- NbO6Tc (R3, rhombohedral): r²SCAN+rVV10 net magnetic moment μ 0.00 μB/atom